Computed values

We ran DFT-r2SCAN on ordered Ge0.5Si0.5O2 (space group #109) (-2% [110] uniaxial strain) and found that its strain energy Es is 2.779 meV atom⁻¹ and its longitudinal stress in uniaxial tension (+) or compression (−) is -5.209 GPa.